gas-phase conversion of Sn(CH₃)₂(NH₂)₂ to Sn(CH₃)(NH₂)₃ via protonolysis by NH₃ with release of CH₄
functional: ωB97X-D3(BJ)
internuclear separation of the reacting Sn–C bond in the first reactant: 2.12 Å
Mayer bond order of the reacting Sn-C bond in the first reactant: 1.06
Hirshfeld partial charge on the Sn atom of the first reactant: 0.60 e
reacting H-N bond distance in reactant 2: 1.01 Å
MBO of the reacting H–N bond in reactant 2: 1.00

entrance-channel complex of the gas-phase Sn(CH₃O)₃(CH₃) + CH₃OH → Sn(CH₃O)₄ + CH₄ protolysis, multiplicity = 1
functional: ωB97X-D3(BJ)
tin–carbon distance for the bond that the reaction cleaves: 2.10 Å
MBO of the Sn–C bond that breaks in the reaction: 1.12
hydrogen–oxygen distance for the bond that the reaction cleaves: 0.97 Å
MBO of the H–O bond that breaks in the reaction: 0.92
d(Sn–O) for the bond formed by the reaction: 2.47 Å
bond order (Mayer) of the Sn–O bond formed on going from reactants to products: 0.29